formula & symmetry & system & method & remark & result & measured \\
\hline
Cd$_{2}$SeTe & Cm & - & r2SCAN meta-GGA & - & hole conductivity effective mass (directional harmonic mean) 0.250 mₑ & - \\
ZrHf$_{3}$O$_{8}$ & P1 & sheared by +1.5% between the [010] and [001] axes & DFT (PBEsol) & doubtful & hole conductivity effective mass (directional harmonic mean) 2.660 mₑ & - \\
SnZrPb$_{2}$O$_{6}$ & P4mm & - & DFT (PBEsol) & - & hole conductivity effective mass (directional harmonic mean) 1.006 mₑ & - \\
GaS & - & 2D form & r2SCAN meta-GGA & doubtful & hole conductivity effective mass (directional harmonic mean) 2.638 mₑ & - \\
MoW$_{3}$O$_{12}$ & P4 & - & DFT (PBEsol) & doubtful & hole conductivity effective mass (directional harmonic mean) 1.778 mₑ & - \\
SiGe3O8 & C2 & - & GLLB-SC & - & hole conductivity effective mass (directional harmonic mean) 3.543 mₑ & - \\
lonsdaleite (C) & P6$_{3}$/mmc & under 6 GPa & PBEsol+D3 & - & hole conductivity effective mass (directional harmonic mean) 0.453 mₑ & C (diamond, Fd-3m): hole mass 1.1 m_e (single crystal, 1e+16 carriers per cm³, 300 K, type IIb, p-type, optical) \\
TiSiO$_{4}$ & Cmmm & - & PBE+U & - & hole conductivity effective mass (directional harmonic mean) 1.763 mₑ & - \\
2H-SiC & - & -2.25% uniaxial strain parallel to [11$\bar{2}$0] & GFN1-xTB (tight binding) & - & hole conductivity effective mass (directional harmonic mean) 1.060 mₑ; E$_{strain}$ 6.469 meV per atom; uniaxial stress (+ tensile, − compressive) -8.173 GPa & SiC (6H, P63mc): hole mass 1 m_e (p-type, Hall measurements) \\
Fe$_{2}$SrP$_{4}$O$_{14}$ & P$\bar{1}$ & +1.5% (001) biaxial strain & DFT (PBEsol) & not the ground state & hole conductivity effective mass (directional harmonic mean) 1.595 mₑ; maximum local spin moment 4.072 Bohr magnetons; E$_{strain}$ 2.160 meV per atom; mean in-plane stress (negative in compression) 2.174 GPa & - \\
HfSr$_{3}$F$_{10}$ & Pmmm & - & mBJ & doubtful & hole conductivity effective mass (directional harmonic mean) 7.090 mₑ & - \\
LaSO & Cmce & +1.5% [100] uniaxial strain, lateral dimensions fixed & PBEsol+D3(BJ) & doubtful & hole conductivity effective mass (directional harmonic mean) 0.841 mₑ & - \\
ZrSiC$_{2}$ & P6$_{3}$mc & - & LDA (VWN) & - & hole conductivity effective mass (directional harmonic mean) 0.723 mₑ & - \\
Ga$_{4}$B$_{3}$P$_{7}$ & Cm & +3% uniaxial strain parallel to [001] & GLLB-SC & - & hole conductivity effective mass (directional harmonic mean) 0.289 mₑ & - \\
Al$_{3}$GaN$_{4}$ & Pm & +2% biaxial strain in (010), no Poisson relaxation & r2SCAN meta-GGA & - & hole conductivity effective mass (directional harmonic mean) 0.701 mₑ; E$_{strain}$ 12.81 meV per atom; mean in-plane stress (negative in compression) 9.287 GPa & - \\
LaOH & Fddd & under 12 GPa & DFT (PBEsol) & - & hole conductivity effective mass (directional harmonic mean) 1.046 mₑ & - \\
HfSr$_{2}$GeO$_{6}$ & Fm$\bar{3}$m & - & DFT (PBEsol) & doubtful & hole conductivity effective mass (directional harmonic mean) 1.151 mₑ & - \\
Hf$_{3}$Si$_{3}$N$_{8}$ & P$\bar{6}$ & - & mBJ & doubtful & hole conductivity effective mass (directional harmonic mean) 3.572 mₑ & - \\
W$_{3}$S$_{5}$Se & - & 2D form, uniaxial ε = +2.25% along the shortest lattice translation & DFT (PBE) & - & hole conductivity effective mass (directional harmonic mean) 2.065 mₑ & - \\
Sr2H3I & P-3m1 & -1% uniaxial strain along [1-100] & DFT (PBE) & - & hole conductivity effective mass (directional harmonic mean) 0.331 mₑ; E$_{strain}$ 0.335 meV per atom; uniaxial stress (+ tensile, − compressive) -0.489 GPa & - \\
Zn$_{2}$MgTe$_{3}$ & Imm2 & +3% (001) biaxial strain & DFT (PBE) & - & hole conductivity effective mass (directional harmonic mean) 0.245 mₑ; E$_{strain}$ 8.138 meV per atom; mean in-plane stress (negative in compression) 1.403 GPa & - \\
thortveitite-type Mn$_{2}$P$_{2}$O$_{7}$ & C2/m & under 3 GPa & r2SCAN meta-GGA & - & hole conductivity effective mass (directional harmonic mean) 1.539 mₑ; maximum local spin moment 4.579 Bohr magnetons & - \\
BN & P63/mmc & +0.5% biaxial strain in the (0001) plane & GLLB-SC & doubtful & hole conductivity effective mass (directional harmonic mean) 1.457 mₑ & - \\
CsRbGe2Cl6 & Pm & +1.6% uniaxial strain along [100] & DFT (PBEsol) & doubtful & hole conductivity effective mass (directional harmonic mean) 2.310 mₑ & - \\
TaScO$_{4}$ & Cmc2$_{1}$ & under 10 GPa & r2SCAN meta-GGA & - & hole conductivity effective mass (directional harmonic mean) 2.171 mₑ & - \\
SnSi$_{4}$C$_{5}$ & P3m1 & sheared by +2.25% between the [1$\bar{1}$00] and [11$\bar{2}$0] axes & r2SCAN meta-GGA & - & hole conductivity effective mass (directional harmonic mean) 0.600 mₑ & - \\
Ta$_{2}$Mn$_{2}$O$_{7}$ & Fd$\bar{3}$m & +1.6% (001) biaxial strain & DFT (PBE) & not the ground state & hole conductivity effective mass (directional harmonic mean) 1.970 mₑ; maximum local spin moment 4.556 Bohr magnetons; E$_{strain}$ 5.337 meV per atom; mean in-plane stress (negative in compression) 4.454 GPa & - \\
HfO6SnZr & #156 & - & r2SCAN meta-GGA & - & hole conductivity effective mass (directional harmonic mean) 0.962 mₑ & - \\
Zn$_{2}$CdMgO$_{4}$ & Amm2 & +0.75% uniaxial strain parallel to [010] & r²SCAN+D3(BJ) & - & hole conductivity effective mass (directional harmonic mean) 0.676 mₑ; E$_{strain}$ 0.214 meV per atom; uniaxial stress (+ tensile, − compressive) 0.751 GPa & - \\
Al2BiBr & Cm & - & r²SCAN+D3(BJ)-ATM & - & hole conductivity effective mass (directional harmonic mean) 0.351 mₑ & - \\
Al$_{2}$SnGeO$_{6}$ & R3 & +2.4% biaxial strain in (0001), no Poisson relaxation & DFT (PBEsol) & doubtful & hole conductivity effective mass (directional harmonic mean) 1.675 mₑ & - \\
SrCsBr$_{3}$ & Pnma & - & r²SCAN+D3(BJ) & doubtful & hole conductivity effective mass (directional harmonic mean) 4.342 mₑ & - \\